Calculated properties

## cubic Au [Fm-3m], Se substituting for Au at the (111) coherent twin boundary, relative to the bulk site
r²SCAN (VASP) results
remark: not checked against measurements; a lower structure may be missing
site energy at 0.0 Å from the fault center (hexagonal stacking): -0.045 eV
site energy ΔE in a cubic (ABC) stacking environment, 2.4 Å from the central plane of the planar defect: -0.050 eV
site energy ΔE in a cubic (ABC) stacking environment, 4.8 Å from the central plane of the planar defect: -0.003 eV

## cubic Ir [Fm-3m], solute element Ag at the (111)-oriented free surface, referenced to silver replacing a surface-layer iridium atom in the middle of the terrace, one solute per 8.1 Å of step, on unreconstructed vicinal (332) with terraces of width 12.5 Å and close-packed B steps exposing triangular microfacets
RPBE on rescaled PBEsol geometries results
remark: not checked against measurements; a single point with large forces left, so relaxing it would change the energy
substitutional site energy at a step-edge Ir position: -0.55 eV
site energy for substitution of a top-layer Ir atom at the foot of the step: 0.95 eV
site energy as a step-attached adatom (extra Ir atom referenced to the bulk): -0.63 eV
terrace adatom site energy E_site (bulk reference for the extra host Ir atom): -0.33 eV

## AlN [F-43m], Ga on Al's site at the intrinsic stacking fault on (111), charge 0, relative to its site in the bulk
PBEsol on rescaled r²SCAN geometries (VASP) results
remark: not checked against measurements
E_site at d = 0.3 Å from the fault center (cation-face side, hexagonal layer): 0.060 eV
E_site (hexagonal stacking, 2.2 Å from the fault midplane toward the anion face): 0.017 eV
site energy at 4.7 Å from the fault center toward the anion face (cubic stacking): 0.002 eV

## cubic BAs [F-43m], As substituting for B at the (111) coherent twin boundary, rotation twin, charge state 0, relative to the same site in the bulk
HSE06 on r²SCAN geometries (VASP) results
remark: not checked against measurements
E_site (hexagonal stacking, 1.1 Å from the fault midplane toward the anion face): 0.076 eV
site energy at 1.7 Å from the fault center toward the cation face (cubic stacking): -0.255 eV

## Ag [Fm-3m], As on Ag's site at the coherent twin boundary on (111), relative to its site in the bulk
PBEsol on rescaled r²SCAN geometries (VASP) results
remark: not checked against measurements
site energy at 0.0 Å from the fault center (hexagonal stacking): -0.037 eV
site energy ΔE in a cubic (ABC) stacking environment, 2.4 Å from the central plane of the planar defect: -0.026 eV

## hexagonal CdSe [P6_3mc], Mg substituting for Cd at the I2 intrinsic stacking fault on (0001), charge q = 0, vs. the same site in the bulk crystal
PBEsol on rescaled r²SCAN geometries (VASP) results
remark: not checked against measurements
site energy at 0.4 Å from the fault center toward the cation face (cubic stacking): 0.009 eV
site energy at 3.1 Å from the fault center toward the anion face (cubic stacking): 0.003 eV

## cubic C [Fd-3m], Al_C at the (111) intrinsic stacking fault, q = 0, with its own carrier (heavy-doping limit), referenced to the same site in the bulk
r²SCAN (VASP) results
remark: not checked against measurements
site energy at 0.3 Å from the fault center (hexagonal stacking): -0.682 eV
site energy at 1.8 Å from the fault center (hexagonal stacking): -0.242 eV
site energy ΔE in a cubic (ABC) stacking environment, 2.3 Å from the central plane of the planar defect: -0.403 eV
site energy ΔE in a cubic (ABC) stacking environment, 3.9 Å from the central plane of the planar defect: 0.073 eV
site energy ΔE in a cubic (ABC) stacking environment, 10.1 Å from the central plane of the planar defect: 0.000 eV

## BP [F-43m], interstitial Na at the coherent twin boundary on (111), a rotation twin, charge +1, relative to its lowest site in the bulk on the polar fault's lower-energy side
PBEsol on rescaled r²SCAN geometries (VASP) results
remark: not checked against measurements; uncertain by about 0.005 eV from the potential step across the fault
relative energy of the site coordinated by 3 B and 3 P atoms, 0.1 Å from the fault centre towards the anion-terminated face: -0.969 eV

## cubic GaP [F-43m], Cu interstitial at the (111) coherent twin boundary, rotational twin, q = +1, referenced to its lowest-energy bulk site on the polar fault's low-energy side
r²SCAN (VASP) results
remark: not checked against measurements; uncertain by about 0.005 eV from the potential step across the fault
E_site (5.9 Å from the fault midplane toward the anion face, neighbors: 4 P): 0.001 eV
defect site energy at a distance of 9.1 Å from the central plane of the fault in the cation-face direction (coordination: 4 Ga, 6 P): 0.488 eV